First-principles data

PET-OMAD-S (machine-learned potential) predicts that CdZn2SSe2 (I-4m2, #119) has a ΔEf of -0.7 eV/atom.